Calculated properties

monoclinic ZrRuF₈ (P2/m)
functional: r²SCAN+rVV10
density: 4.36 g/cm³
energy above competing phases: 36 meV/atom
cohesive energy: 4.96 eV/atom

hexagonal Nb₃Mn₃BeSiP (P6̄)
functional: DFT (r2SCAN)
largest atomic moment: 2.99 μB
magnetisation: 0.00 T
size of the spin polarisation at Fermi level: 0.00 %
lead of parallel spins over the best other order: -22 meV per magnetic atom